asymmetric 104° (2 -3 5)/(-1 0 -1) GB in MnP-type NiSi with interstitial O, 156 sites prescreened with a machine-learned potential, this one at rank 141 from the most stable, 0.79 solute atoms per square nanometre by RPBE (remark: not checked against measurements; may depend on the cell's size) -> segregation energy from its most stable site in bulk NiSi (negative if bound) -0.11 eV